{"formula": "MgPtMoO6", "sg": "P6322", "xc": "r²SCAN", "magnetic moment [μB/atom]": 0.00}
{"formula": "PtSnO", "sg": "R32", "xc": "r2SCAN+rVV10", "density [g/cm³]": 10.19, "energy above competing phases [meV/atom]": 403, "cohesive energy [eV/atom]": 4.96}
{"formula": "tetragonal Co4FeSiB2", "sg": "#140", "xc": "r²SCAN", "density [g/cm³]": 7.42, "energy above competing phases [meV/atom]": 119, "cohesive energy [eV/atom]": 5.31, "states at Fermi level [per eV per atom]": 0.45}
{"formula": "Cu2HfRuS5", "sg": "C2", "xc": "r2SCAN+rVV10", "magnetic moment [μB/atom]": 0.00}
{"formula": "monoclinic GaCo2BiO5", "sg": "#14", "xc": "r2SCAN+U+rVV10", "calculated band gap [eV]": 2.16}
{"formula": "Sc2SiTe5", "sg": "C2/m", "xc": "r2SCAN+rVV10", "density [g/cm³]": 5.02, "energy above competing phases [meV/atom]": 29, "cohesive energy [eV/atom]": 4.14}
{"formula": "rhombohedral Ta2Hf2MgN6H2", "sg": "#166", "xc": "r²SCAN", "formation energy [eV/atom]": -1.32}
{"formula": "rhombohedral ZrY3O6", "sg": "#148", "xc": "r²SCAN", "density [g/cm³]": 5.20, "energy above competing phases [meV/atom]": 88, "cohesive energy [eV/atom]": 7.18}
{"formula": "WFe2B4", "sg": "Immm", "xc": "r²SCAN", "largest atomic moment [μB]": 1.85, "magnetisation [T]": 0.00, "size of the spin polarisation at Fermi level [%]": 0.00, "lead of parallel spins over the best other order [meV per magnetic atom]": -89}
{"formula": "Mg2ZrCr", "sg": "P4/nmm", "case": "no spin", "xc": "r²SCAN", "density [g/cm³]": 4.12, "cohesive energy [eV/atom]": 3.03, "states at Fermi level [per eV per atom]": 0.523}
{"formula": "orthorhombic CuPbO2", "sg": "#74", "xc": "SCAN", "largest atomic moment [μB]": 0.59, "magnetisation [T]": 0.00, "lead of parallel spins over the best other order [meV per magnetic atom]": -73}
{"formula": "cupric molybdate-III", "xc": "r²SCAN", "magnetic moment [μB/atom]": 0.00}
{"formula": "triclinic InCu2BiTe4", "sg": "#1", "xc": "r2SCAN+rVV10", "remark": "without spin-orbit coupling", "calculated band gap [eV]": 0.07}
{"formula": "monoclinic MoNbZrN5", "sg": "#4", "xc": "r²SCAN", "calculated least direct gap [eV]": 1.48}
{"formula": "Hf3In2Ga", "sg": "P4/mmm", "xc": "r²SCAN", "density [g/cm³]": 11.42, "energy above competing phases [meV/atom]": 49, "cohesive energy [eV/atom]": 4.78, "states at Fermi level [per eV per atom]": 0.54}
{"formula": "rhombohedral Mg2Si2Te3", "sg": "#166", "xc": "optB86b-vdW", "magnetic moment [μB/atom]": 0.00}